Simulation summary

r2SCAN+rVV10 gives a free-standing (111) slab of polar orthorhombic (Pca21) HfO₂ with 6 cation layers (polar axis c, with 1 × (OH⁻ added on the positive face and H⁺ added on the negative face), doped with 1 La for Hf and 1 interstitial H per 45 Å² cell, dopants in the outermost cation layer at the polarization's negative face) (remark: not checked against measurements) a mean effective co-ordination number of lanthanum of 6.4, a ⟨d_bond⟩ of La of 2.438 angstrom, a mean net atomic charge of La from Bader analysis of 2.21 e, a d_min(La–H) of 3.26 angstrom and a mean Δ(bond vector) far from dopants of 0.00 angstrom.
r2SCAN+rVV10 predicts that a free-standing (010) film of 6 cation layers cut from polar orthorhombic (Pca21) ZrO2 (polar axis c, 2×1 cell, bare, doped with 2 La for Zr and 1 O vacancy per 54 Å² cell, dopants in the second cation layer) (remark: not checked against measurements) has a mean effective co-ordination number of lanthanum of 7.0, a ⟨d_bond⟩ of La of 2.430 angstrom, a mean net atomic charge of La from Bader analysis of 2.16 e, a distance between the two closest La atoms of 3.63 angstrom, a closest La-to-O-vacancy distance of 2.22 angstrom and a mean Δ(bond vector) far from dopants of 0.04 angstrom.
r2SCAN+rVV10 predicts that a slab model of the monoclinic Hf₀.₅Zr₀.₅O₂ (001) surface (P21/c, free-standing, 6 cation layers) (Hf and Zr in alternate planes, 2×1 cell, bare, doped with 1 La for Hf and 1 F for O per 53 Å² cell, dopants in the second cation layer at the face with the lower vacuum level before doping) (remark: not checked against measurements) has a mean effective co-ordination number of lanthanum of 6.8, a ⟨d_bond⟩ of La of 2.389 angstrom, a mean net atomic charge of La from Bader analysis of 2.17 e, an average number of cations coordinated to F of 3, a ⟨d_bond⟩ of F of 2.330 angstrom and a mean net atomic charge of F from Bader analysis of -0.82 e.